First-principles data

Calculations on Hf2NSe (R3m) with DFT-PBEsol yield a softest optical mode frequency at q = 0 (negative if unstable) of 115.8 cm⁻¹, an ab-plane electron-phonon resistivity at room temperature of 55.03 μΩ-cm, a phonon contribution to the c-axis resistivity at room temperature of 49.28 μΩ-cm, an electron-phonon coupling parameter of 1.489 and an electron mean free path at room temperature of 2.200 nm.